Calculated properties

trigonal Cl1 Cs3 F2 (#164), (10-10) facet, film thickness 7.6 Å
functional: HISS
conduction band minimum below the vacuum level: 1.0 eV

cubic F6 Fr2 Rh1 Tl1 (#225), (110) facet, film thickness 9.8 Å
functional: GGA-PBEsol
conduction band minimum below the vacuum level: 3.5 eV

double perovskite Sr2LuBiO6, (010) facet, film thickness 5.9 Å
functional: GGA-PBEsol
conduction band minimum below the vacuum level: 3.9 eV

Br1 Cr1 Se1, freestanding sheet
functional: r2SCAN+rVV10
conduction band minimum below the vacuum level: 5.7 eV

hexagonal Bi1 Ca1 Cu1 (#186), (10-10) facet, film thickness 15.9 Å
functional: r²SCAN
conduction band minimum below the vacuum level: 3.7 eV

hexagonal Ca1 O1 S1 Zn1 (#186), (11-20) facet, film thickness 7.5 Å
functional: r²SCAN
conduction band minimum below the vacuum level: 2.0 eV

Cs2ZnSnTe4 (I-42m), (100) surface, 9.0 Å film
functional: r²SCAN
conduction band minimum below the vacuum level: 3.7 eV

Ga2AlB2As5 (R3m), (11-20) surface, 7.5 Å film
functional: GAM
conduction band minimum below the vacuum level: 4.0 eV

CdHg2SSe2 (Cmc21), (100) surface, 12.8 Å film
functional: r²SCAN
conduction band minimum below the vacuum level: 4.8 eV

I1 N1 Th1, freestanding sheet
functional: TASK
conduction band minimum below the vacuum level: 2.4 eV

tetragonal In2 N5 Sc2 Y1 (#139), (110) facet, film thickness 9.3 Å
functional: HSE06
conduction band minimum below the vacuum level: 3.1 eV

monoclinic Hf1 S4 Sn1 (#15), freestanding sheet, 2L
functional: LDA
conduction band minimum below the vacuum level: 5.9 eV